GW (G0W0@PBE) run on hexagonal lanthanum oxide, +2.25% shear strain between [1-100] and [11-20] finished: theoretical minimum vertical band gap = 5.506 eV; vs experiment: La2O3 (C-form, Ia-3): optical gap 5.6 eV (film, onset of strong absorption, UV absorption edge)
MACE-MPA-0+D3(BJ) (machine-learned potential) run on monoclinic Si₃CO₈ in C2/m, #12, at 8 GPa finished: mean atomic volume = 7.6 Å³ per atom